{"formula": "a 3-atom Ag cluster on TiN(111), with a full layer of NH in the places of the next N", "case": "unreacted with the surface", "xc": "RPBE", "remark": "the same calculation in r2SCAN+rVV10 missed its lab check; an idealized termination", "energy of the heaped or upright form less the flat-lying form [eV]": 0.52}
{"formula": "breakup of adsorbed Al(N(CH3)2)I into surface-bound AlI and N(CH3)2 fragments on the Al/Sc-terminated (111) face of Al3Sc", "xc": "r2SCAN+rVV10//rev-vdW-DF2", "remark": "the same calculation in rev-vdW-DF2 missed its lab check", "activation barrier relative to the adsorbed reactant [eV]": 0.76}
{"formula": "hydroxylated monoclinic ZrO2(-111), with 4.5 bridging OH per nm²", "case": "surface Zr atom (bonded to 7 O; 1.6 Å below the adsorbate-free surface's top heavy atom) beside reacted HCOOH (split into CHO2 (on Zr) and H (on O)), coverage 0.75 per nm²", "xc": "r2SCAN ΔSCF on r2SCAN+rVV10 geometries", "remark": "its lab check passed, but had no case like this; other products may be lower; less sure for a transition metal in a compound", "XPS chemical shift of Zr 3d5/2 from the substrate component [eV]": -0.22, "initial-state part of BE(Zr 3d5/2) − BE(substrate Zr 3d5/2) [eV]": -0.36, "ΔBE_final(Zr 3d5/2) vs. substrate peak [eV]": 0.14}
{"formula": "initially clean InP(110) with 4.1 adsorbed HCl molecules per nm²", "case": "reaction HCl(g) → HCl(surface, split or whole), 1.47 nm² cell", "xc": "r2SCAN+rVV10", "remark": "this method missed its lab check on metals", "mean ΔE_rxn from zero up to this coverage [eV]": -1.72, "mean energy change of the reaction on going from 2.0 nm⁻² to this coverage [eV]": -1.79}
{"formula": "H-Si(111) surface with each top Si atom singly terminated", "case": "etch step (*Si)SiH2(OH) + HCl(g) → *SiH + SiH2Cl(OH)(g) (HCl breaking the last Si-Si back bond), 1.15 nm² cell", "xc": "r2SCAN+rVV10", "remark": "its k-points omit Γ, so the gap may be too wide", "position of the slab's lowest empty electronic level after the step and loss of any gaseous product (vacuum level set to zero) [eV]": -3.62}
{"formula": "GaAs", "sg": "F-43m", "case": "interstitial Cu at the As core of the 90° Shockley partial, Burgers vector 1/6⟨112⟩, line along ⟨110⟩, glide plane (111), core structure: glide set, with the double-period reconstruction, one defect per 16.0 Å of line", "xc": "dielectric-dependent r2SCAN hybrid on r2SCAN geometries", "remark": "the same calculation in r2SCAN missed its lab check in Si; includes the potential of a charged line, which depends on the cell", "defect–dislocation interaction energy at EF = Eg/2 above the VBM, attraction counted as positive, charge -1 at the core and +1 in bulk [eV]": 1.12}
{"formula": "Ba1 Sn3", "sg": "P6_3/mmc", "case": "r2SCAN structure", "xc": "LAK + Boltzmann transport with a constant relaxation time", "remark": "the same calculation in r2SCAN missed its lab check on Hall coefficients for a constant mean free path; so anisotropic that a polycrystal's value can lie far from the mean", "low-field ordinary Hall constant at 295 K for a field applied along the a direction (positive if hole-like) [×10⁻¹⁰ m³/C]": -0.330, "ordinary part of the weak-field Hall coefficient at 295 K for H//c (RH < 0 if electron-like) [×10⁻¹⁰ m³/C]": -24.5, "ordinary RH at 295 K (low-field limit, directional average, negative if electron-like) [×10⁻¹⁰ m³/C]": -8.40}
{"formula": "Hf4 Ni1 P1", "sg": "P4/mcc", "case": "r2SCAN structure", "xc": "r2SCAN with spin–orbit coupling", "ρ₀λ product along a (constant mean free path approximation) [×10⁻¹⁶ Ω m²]": 24.1, "c-axis ρ₀λ figure of merit in the constant-mean-free-path approximation [×10⁻¹⁶ Ω m²]": 13.6, "ρ0λ from the directionally averaged conductivity in the constant-mean-free-path approximation [×10⁻¹⁶ Ω m²]": 19.1}
{"formula": "O-Ru(EtCp)* on amorphous Al2O3 (7.2 OH nm⁻²) formed from Ru(EtCp)2 and O-H* by EtCpH elimination", "case": "reaction Ru(EtCp)* + H2 → RuH* + EtCpH, 1.11 nm² cell", "xc": "rev-vdW-DF2//r2SCAN+rVV10", "remark": "not checked against measurements; one patch of a glass that a learned potential made; the reference surface relaxed to a lower form; the slab has a lower form", "energy change of reaction from isolated reactants to adsorbed products [eV]": 0.28, "net reaction energy with reactants and products at infinite separation [eV]": 4.06, "overall reaction energy, separated reactants to separated products (annealed surface) [eV]": 3.49, "gaseous product desorption energy [eV]": 3.78}
{"formula": "gas-phase dissociative electron attachment e⁻ + SnH3(NMe2) → SnH3 + NMe2⁻", "xc": "CCSD(T)//ωB97X-D3(BJ)", "remark": "not checked against measurements", "thermochemical onset at 0 K [eV]": 2.12}
{"formula": "amorphous InGaZnO4 of low density (5.24 g/cm³)", "case": "O atom (bonded to 1 In, 1 Ga and 1 Zn at 1.83 to 2.05 Å), defect-free, quenched sample 3", "xc": "DFT (r2SCAN)", "remark": "such values missed their lab check; a learned potential made the glass", "¹⁷O quadrupolar coupling constant C_Q [MHz]": 4.91, "asymmetry ηQ of the quadrupole coupling tensor": 0.26}
{"formula": "GdScO3 perovskite", "case": "(001) film at -1% biaxial strain, space group P21/m, pseudocubic axes a ≤ b, single domain at 0 K and fixed strain", "xc": "DFT (LDA)", "remark": "not checked against measurements", "static relative permittivity εr (lowest principal value)": 20.4, "middle eigenvalue of the static dielectric tensor": 25.4, "highest principal value of the static permittivity tensor": 25.4}
{"formula": "monoclinic HfO2(010) between W(110) electrodes with 5.6 more O per nm²", "case": "model's 48 O atoms bonded to three Hf in the monoclinic HfO2(010) in a stack", "xc": "PBEsol on r2SCAN geometries", "remark": "atoms' shifts narrowly missed their lab check; one small model of the interface; the shift's zero is unsure by a few tenths of an eV", "average oxygen 1s binding-energy shift without final-state effects, measured from the mean line position in monoclinic HfO2(010) at a distance of 3 to 5.5 Å from the metal [eV]": -0.23, "min. initial-state O 1s BE shift vs. the mean line in m-HfO2(010) at 3–5.5 Å from the metal [eV]": -0.59, "maximum initial-state O 1s core-level shift relative to the mean line in monoclinic HfO2(010) at 3 to 5.5 Å from the metal [eV]": 0.07}
{"formula": "reaction O2* → 2 O* on Ru/Si-terminated CsCl-type RuSi(110) precovered with 13.4 O per nm²", "case": "0.97 nm² cell", "xc": "harmonic transition-state theory on r2SCAN+rVV10//rev-vdW-DF2", "remark": "the same calculation in rev-vdW-DF2 missed its lab check on clean surfaces' barriers; the layer has a lower arrangement that the search missed; the surface itself rearranges; the layer rearranges into a higher form than its reference, and a lower one may exist; may include a further rebuilding of the surface; the path may rise further; any barrier to entering the layer is left out; only an estimate, as no saddle converged", "common logarithm of the reaction probability per surface collision from the gas phase at 300 °C, layer blocking not included": 0.0}
{"formula": "amorphous SiO2 surface with an OH density of 4.1 nm⁻²", "case": "reaction O-[C4H12NSi]* + Zr(NMe2)4 → O-Zr(NMe2)3* + [C4H12NSi]NMe2 (Zr(NMe2)4 = tetrakis(dimethylamido)zirconium) at a full inhibitor layer of bis(dimethylamino)dimethylsilane (bound by SiMe2(NMe2)2 + H* → SiC4H12N* + C2H7N; 2.1 per nm²), less one molecule per cell,, 1.45 nm² cell", "xc": "r2SCAN+rVV10", "remark": "one patch of a glass that a learned potential made; the reference layer relaxed to a lower form; the slab has a lower form", "atoms-in-molecules (AIM) charge of the reacting O atom at the transition state [e]": -1.68, "atoms-in-molecules (AIM) charge of the reacting Si atom at the transition state [e]": 3.06, "atoms-in-molecules (AIM) charge of the reacting Zr atom at the transition state [e]": 2.36, "atoms-in-molecules (AIM) charge of the reacting N atom at the transition state [e]": -1.24}
{"formula": "the reaction Mo(acac)* + O* → Mo(CH3C(O)CHC(CH2)O)* + OH* on Mo(321)", "case": "acac: acetylacetonate", "xc": "harmonic transition-state theory on RPBE//rev-vdW-DF2", "remark": "the barrier may be too low, as DFT didn't follow the whole path", "log₁₀(k1/s⁻¹), forward step, per site with θ = 1 for each adsorbed reactant, T = 200 °C": 1.8, "log₁₀(k1/s⁻¹), forward step, per site with θ = 1 for each adsorbed reactant, T = 300 °C": 3.7, "log₁₀(k1/s⁻¹), forward step, per site with θ = 1 for each adsorbed reactant, T = 400 °C": 5.0, "log10 kb (s⁻¹ per site, unit coverages) at 300 °C": 4.4}